Computed values

Crystal, Space group, System, Method, Remark, Result
Ti7Mn2(001) slab, "C2/m, monoclinic", d_slab = 17.9 Å, r²SCAN+rVV10, -, D(E) averaged from about 0.2 eV below to about 0.2 eV above EF 1.087 states/eV per atom
Rb2HgC4N4, "I4_1/amd, tetragonal", "neutral point defect O_i, cell size N_atoms = 44", PBEsol+D3(BJ), -, net μ_spin per cell 2 μ_B; maximum site-projected spin moment 1.780 μ_B
D019 Mn3Ge, -, -, DFT (LDA), doubtful: it includes the strain energy of another functional's geometry, heat of formation 0.39 eV per atom
SrCd2, -, "(110) thin film, with a thickness of about 11 Å", DFT-r2SCAN, -, work function 3.10 eV
delta-Pd2Al3, -, "vanadium on the Al site (6-fold site), 1 out of 18", DFT-HSE06, -, substitution energy 1.58 eV
USiS, "P4/nmm, tetragonal", "neutral point defect Va_S, 24-atom supercell, elemental reference states", BEEF-vdW, doubtful: it includes the strain energy of another functional's geometry, energy of formation 4.06 eV
ordered Sn0.8Ge0.2Te(100) slab, "I4, tetragonal", d_slab = 9.8 Å, DFT-HSE06, -, electron affinity 3.54 eV
K4H3F(100) slab, "I4/mmm, tetragonal", d_slab = 8.2 Å, DFT-HSE06, -, calculated minimum direct band gap 3.968 eV